Nb2(PO4)3 (C2/c, No. 15); r2SCAN (remark: without LO-TO splitting); highest optical phonon frequency at Γ 1112 cm^-1